- MnMoP₂ (P6₃/mmc, hexagonal): LDA (VWN) mean density of states in a window of roughly ±0.2 eV centred on EF 0.569 states/eV per atom, largest on-site spin moment 1.676 μB
- VRh (P4/mmm): SCAN mean density of states in a window of roughly ±0.2 eV centred on EF 1.021 states/eV per atom, Fermi velocity averaged over the Fermi surface 4.542 10⁵ m/s
- BaCa2Zn2MgCd (R3m): LAK mean density of states in a window of roughly ±0.2 eV centred on EF 0.811 states/eV per atom
- SrTaO3 (Pm-3m), on the lattice of SrVO3: WC mean density of states in a window of roughly ±0.2 eV centred on EF 0.185 states/eV per atom
- α-Ti₂O₃, [11̄00] axis strained uniaxially by +3%: GGA-PBEsol mean density of states in a window of roughly ±0.2 eV centred on EF 0.542 states/eV per atom, strain energy per atom 6.191 meV/atom, uniaxial stress (+ tensile, − compressive) 6.949 GPa
- RbSnTe2 (I4/mcm), on the lattice of KSnTe2: vdW-DF-cx mean density of states in a window of roughly ±0.2 eV centred on EF 0.319 states/eV per atom
- Y4AuAsSe2 (P2/m), -1.6% uniaxial strain along [010]: r²SCAN mean density of states in a window of roughly ±0.2 eV centred on EF 0.518 states/eV per atom, strain energy per atom 1.834 meV/atom, uniaxial stress (+ tensile, − compressive) -1.455 GPa
- K₂TaAlO₆ (Fm3̄m, cubic), [001] axis strained uniaxially by -3%: r²SCAN mean density of states in a window of roughly ±0.2 eV centred on EF 0.586 states/eV per atom, strain energy per atom 9.758 meV/atom, uniaxial stress (+ tensile, − compressive) -9.241 GPa
- MgInSnSb (P4mm), +0.75% uniaxial strain along [001]: HSE (remark: doubtful) mean density of states in a window of roughly ±0.2 eV centred on EF 0.405 states/eV per atom, Fermi velocity averaged over the Fermi surface 9.504 10⁵ m/s
- CuNi₂In (I4̄m2, tetragonal), at the lattice parameters of PtNi₂In: AM05 mean density of states in a window of roughly ±0.2 eV centred on EF 0.681 states/eV per atom, Fermi velocity averaged over the Fermi surface 4.303 10⁵ m/s, largest on-site spin moment 0.000 μB
- NbCu₂Co (P4/mmm, tetragonal): r²SCAN mean density of states in a window of roughly ±0.2 eV centred on EF 1.038 states/eV per atom, Fermi velocity averaged over the Fermi surface 3.248 10⁵ m/s
- Au₃In₄ (C2/m, monoclinic): LDA mean density of states in a window of roughly ±0.2 eV centred on EF 0.358 states/eV per atom
- Ta₃Zr₂Fe₂ (C2/m, monoclinic), +2.4% (001) biaxial strain, out-of-plane dimension fixed: SCAN+rVV10 mean density of states in a window of roughly ±0.2 eV centred on EF 0.935 states/eV per atom
- Pb₂TiRuO₆ (P4/mmm, tetragonal): r²SCAN mean density of states in a window of roughly ±0.2 eV centred on EF 0.139 states/eV per atom, spin polarization ratio near the Fermi energy -70.70 %, largest on-site spin moment 1.403 μB
- Ta₄Pd₃Au (Pm, monoclinic), +1% (100) biaxial strain, out-of-plane dimension fixed: r2SCAN+SOC mean density of states in a window of roughly ±0.2 eV centred on EF 0.629 states/eV per atom
- NbAg (P4/mmm, tetragonal): r²SCAN mean density of states in a window of roughly ±0.2 eV centred on EF 0.894 states/eV per atom, Fermi velocity averaged over the Fermi surface 5.515 10⁵ m/s
- Mn2Fe5Pt3 (P2/m): PBEsol+SOC (remark: doubtful) mean density of states in a window of roughly ±0.2 eV centred on EF 0.977 states/eV per atom, largest on-site spin moment 2.691 μB, largest absolute orbital contribution to an atom's magnetic moment 0.065 μB
- NbIrCuAl (P4₂/mmc, tetragonal): LDA mean density of states in a window of roughly ±0.2 eV centred on EF 0.553 states/eV per atom
- NiFeCo₆ (Cmmm, orthorhombic): AM05 mean density of states in a window of roughly ±0.2 eV centred on EF 1.123 states/eV per atom, spin polarization ratio near the Fermi energy -71.68 %, largest on-site spin moment 2.457 μB
- HgAl₄P₄Te (R3m, rhombohedral): AM05 mean density of states in a window of roughly ±0.2 eV centred on EF 0.066 states/eV per atom
- TiBiO3 (R-3c): vdW-DF2 mean density of states in a window of roughly ±0.2 eV centred on EF 0.573 states/eV per atom
- YGaGe (P63/mmc): sX-LDA mean density of states in a window of roughly ±0.2 eV centred on EF 0.226 states/eV per atom
- CePtPO (P4/nmm), at 4 GPa: SCAN+rVV10 mean density of states in a window of roughly ±0.2 eV centred on EF 0.941 states/eV per atom
- Fe₂Pt₃Ni₂ (R3m, rhombohedral): GGA-PBEsol mean density of states in a window of roughly ±0.2 eV centred on EF 1.153 states/eV per atom, spin polarization ratio near the Fermi energy -53.01 %, largest on-site spin moment 2.797 μB
- WPdTe₃Se (P3m1, trigonal): vdW-DF3-opt2 mean density of states in a window of roughly ±0.2 eV centred on EF 0.461 states/eV per atom
- Ni₂PdIn₄ (R3̄m, rhombohedral): HSE mean density of states in a window of roughly ±0.2 eV centred on EF 0.384 states/eV per atom
- MnRhCoGe (F-43m), +2% uniaxial strain along [111]: LDA mean density of states in a window of roughly ±0.2 eV centred on EF 0.379 states/eV per atom, Fermi velocity averaged over the Fermi surface 4.622 10⁵ m/s, spin polarization ratio near the Fermi energy 36.12 %, largest on-site spin moment 3.270 μB, MCA energy (positive for easy-axis anisotropy) 0.022 meV/atom, magnetocrystalline anisotropy energy per unit volume (positive values favor an easy axis) 0.283 MJ/m³
- RbSmO₂ (R3̄m, rhombohedral), [0001] axis strained uniaxially by +1.5%: r²SCAN mean density of states in a window of roughly ±0.2 eV centred on EF 1.322 states/eV per atom, Fermi velocity averaged over the Fermi surface 0.242 10⁵ m/s, spin polarization ratio near the Fermi energy 100 %, largest on-site spin moment 4.881 μB
- CoAu2In2 (P-3m1): GGA-PBEsol mean density of states in a window of roughly ±0.2 eV centred on EF 1.050 states/eV per atom, spin polarization ratio near the Fermi energy -71.76 %, largest on-site spin moment 1.558 μB
- ZrAuCuIn (F4̄3m, cubic): GGA-PBEsol mean density of states in a window of roughly ±0.2 eV centred on EF 0.369 states/eV per atom
- AuCu (Pm-3m), +2.4% biaxial strain in the (001) plane, other dimensions held: LDA (VWN) mean density of states in a window of roughly ±0.2 eV centred on EF 0.319 states/eV per atom, Fermi velocity averaged over the Fermi surface 10.39 10⁵ m/s
- Y₂OsPt₃Si₄ (P4̄m2, tetragonal): vdW-DF mean density of states in a window of roughly ±0.2 eV centred on EF 0.316 states/eV per atom